First-principles data

Pd₄SrP₂ in #65 / DFT (r2SCAN) / principal EFG component V_zz at the Sr site -3.80 ×10²¹ V/m² / (V_xx − V_yy)/V_zz at the Sr site 0.25 / Sr quadrupolar coupling magnitude 28.0 MHz / max. NQR freq. (Sr) 4.65 MHz / principal EFG component V_zz at the P site 6.96 ×10²¹ V/m² / (V_xx − V_yy)/V_zz at the P site 0.10
IrPd2Ga8 in C2/m, 193Ir Mössbauer spectrum / DFT (r2SCAN) / isomer shift (IS) at the Ir site relative to Ir metal 0.14 mm/s
Pt₂Ni₁₂Ge₇ in #174 / DFT (r2SCAN) / density of electronic states at ε_F 0.36 per eV per atom
Al₃Pt₂La₅ in #63 / DFT (r2SCAN) / occupation n_5d per La atom 2.2 / centre of gravity of the occupied La 5d states with respect to the Fermi energy -1.66 eV / occupation n_4f per La atom 0.1 / centre of gravity of the occupied La 4f states with respect to the Fermi energy -1.41 eV / occupation n_5d per Pt atom 8.9 / centre of gravity of the occupied Pt 5d states with respect to the Fermi energy -3.78 eV
Ru₂La₅Ge in #140 / DFT (r2SCAN) / occupation n_5d per La atom 2.1 / centre of gravity of the occupied La 5d states with respect to the Fermi energy -1.92 eV / occupation n_4f per La atom 0.2 / centre of gravity of the occupied La 4f states with respect to the Fermi energy -1.45 eV / occupation n_4d per Ru atom 7.4 / centre of gravity of the occupied Ru 4d states with respect to the Fermi energy -1.97 eV
C₁₂H₁₁NO₃S₂ in #2 / r2SCAN+rVV10 / occupation n_2p per C atom 2.6 / centroid of the occupied C 2p PDOS (E_VBM = 0) -5.59 eV / occupation n_1s per H atom 0.6 / centroid of the occupied H 1s PDOS (E_VBM = 0) -5.70 eV / occupation n_2p per O atom 4.6 / centroid of the occupied O 2p PDOS (E_VBM = 0) -3.52 eV
Ir₅AgS₈ in #216 / DFT (r2SCAN) / optical dielectric constant (real part, 633 nm) 10 / ε_2 at 633 nm 9.4
Sr2V3O9 in P21/c / r2SCAN+U shifted to the HSE06 gap / zero-frequency electronic refractive index 2.02 / high-frequency dielectric constant ε_∞ 4.09 / refractive index at a wavelength of 589 nm 2.08 / optical birefringence (λ → ∞) 0.036 / optical anisotropy Δn (589 nm) 0.041 / Abbe number V_d 26
NbGe₂ in #139 / DFT (r2SCAN) / mean Bader effective charge Q_B of Nb 0.96 e / mean Bader effective charge Q_B of Ge -0.48 e
Y4Ag2InAl in R-3m / DFT (r2SCAN) / E_f -0.4 eV per atom
Zn₁₇TiHf in #160 / DFT (r2SCAN) / modulus of rigidity 63.3 GPa / Young's modulus of elasticity 158 GPa / Poisson's ratio ν 0.25 / mass density 8.05 g/cm^3 / K 105 GPa / elastic anisotropy (universal index) 0.02
Co₃EuO₆ in #12 / r2SCAN+U / E_f -1.7 eV per atom
Sr5Pt2Ag in I4/mcm / DFT (r2SCAN) / interband ε_2 at 3 eV 5.0 / interband ε_2 at 5 eV 3.4
NiKRbBr₄ in #11 / r2SCAN+U+rVV10 / largest sphere-integrated spin magnetic moment 1.64 μB
Sn₃CoSr in #107 / DFT (r2SCAN) / Sr 4d PDOS at E_F (states/eV/Sr atom) 0.22 / Co 3d PDOS at E_F (states/eV/Co atom) 0.85 / Sn 5s PDOS at E_F (states/eV/Sn atom) 0.058 / Sn 5p PDOS at E_F (states/eV/Sn atom) 0.26
GaAg₂Mg in #225 / DFT (r2SCAN) / distance between the nearest silver and gallium atoms 2.80 Å / distance between the nearest magnesium and silver atoms 2.80 Å
TaPaK₂O₆ in #99 / DFT (r2SCAN) / occupation n_5d per Ta atom 2.4 / centroid of the occupied Ta 5d PDOS (E_VBM = 0) -3.22 eV / occupation n_2p per O atom 4.8 / centroid of the occupied O 2p PDOS (E_VBM = 0) -1.96 eV
KNa2MnCl6 in P1 / r2SCAN+U+rVV10 / hole effective mass along a direction 16° from [11̄1] 6.8 m₀ / hole effective mass along a direction 14° from [11̄1̄] 28 m₀
C₁₅H₁₃N₃OS₂ in #2 / r2SCAN+rVV10 / electron eff. mass (12° off the (100) normal) 1.9 m₀ / effective electron mass along a direction 13° from [010] 5.9 m₀ / conduction-band effective mass at 14° from the normal to the (001) plane 14 m₀
Fe₂Sr₃GeO₉ in #164 / r2SCAN+U / mean Bader effective charge Q_B of Sr 1.63 e / mean Bader effective charge Q_B of Fe 1.97 e / mean Bader effective charge Q_B of Ge 2.54 e / mean Bader effective charge Q_B of O -1.26 e
Al₅Ba₅Si in #187 / DFT (r2SCAN) / average interband ε₂ between 800 and 2500 nm 22
RaBiO2Br in Cmcm / r2SCAN+rVV10 / m*_h,a 1.4 m₀ / c-axis hole mass m_h,c 3.3 m₀ / b-axis hole effective mass 43 m₀
Rb4HI3 in P2/c / r2SCAN+rVV10 / distance between the nearest rubidium and hydrogen atoms 3.26 Å / distance between the nearest rubidium and iodine atoms 3.50 Å
Sr3BiP in Pnma / r2SCAN+rVV10 / m_e*[100] 0.14 m₀ / effective electron mass in the c direction 0.17 m₀ / electron effective mass along the b axis 0.19 m₀
GaAg₂SrF₈ in #10 / DFT (r2SCAN) / DOS effective mass m_d* of the conduction band 4.2 m₀ / effective density of states in the conduction band at 300 K 2.1e+20 cm⁻³ / separation between the lowest conduction band and the next one of the same spin 3.69 eV / energy distance to the bottom of the conduction band of opposite spin 2.94 eV / hole effective mass 6.3 m₀ / valence band DOS mass 5.7 m₀
TaInCl₆ in #166 / r2SCAN+rVV10 shifted to the HSE06 gap / zero-frequency electronic refractive index 2.12 / high-frequency dielectric constant ε_∞ 4.50 / refractive index at a wavelength of 589 nm 2.25 / optical birefringence (λ → ∞) 0.063 / optical anisotropy Δn (589 nm) 0.091 / Abbe number V_d 10
In₃PtLa₂ in #194 / DFT (r2SCAN) / bare Drude plasma energy 3.38 eV / lowest bare plasma energy over all polarisations 3.06 eV / lowest plasmon energy 11.66 eV / plasmonic quality factor −ε_1/ε_2 at 633 nm 0.00 / absorptance averaged over the solar spectrum in the opaque limit 41 % / T_vis of a 10 nm film 21 %
MgPd9Sn2 in P4/mmm / DFT (r2SCAN) / mean Bader atomic volume of magnesium 5.5 Å3 / mean Bader atomic volume of palladium 17.0 Å3 / mean Bader atomic volume of tin 15.3 Å3
Al₄ScLa in #166 / DFT (r2SCAN) / mean Bader atomic volume of lanthanum 22.9 Å3 / mean Bader atomic volume of scandium 13.9 Å3 / mean Bader atomic volume of aluminum 21.4 Å3
BaPtAuAs2 in P4/nmm / DFT (r2SCAN) / Ba 5d PDOS at E_F (states/eV/Ba atom) 0.15 / Pt 5d PDOS at E_F (states/eV/Pt atom) 0.26 / Au 5d PDOS at E_F (states/eV/Au atom) 0.10 / As 4s PDOS at E_F (states/eV/As atom) 0.025 / As 4p PDOS at E_F (states/eV/As atom) 0.34
Cu₂Ba₃ in #127 / DFT (r2SCAN) / mean Bader effective charge Q_B of Ba 0.78 e / mean Bader effective charge Q_B of Cu -1.17 e
GdMg2Ag in Fm-3m / DFT (r2SCAN) / Drude plasma energy ħΩ_p 2.81 eV / root-mean-square Fermi velocity 3.98 ×10⁵ m/s / interconnect figure of merit ρλ 27.4 ×10⁻¹⁶ Ω m²